Formula & Space group & System & Method & Remark & Result \\
\hline
In6Al7 & R-3m & Pb substituting for In (16-fold site), 1 in 24 & r²SCAN & doubtful & unit-cell parameter a 5.628 Å; lattice parameter c 29.91 Å \\
Rb2Pd3S4 & Fddd & (010) surface, 5.4 Å film & r²SCAN & - & mean nearest-neighbour distance 2.459 Å; slab thickness between the outermost nuclei 4.752 Å; minimum interatomic distance 2.242 Å \\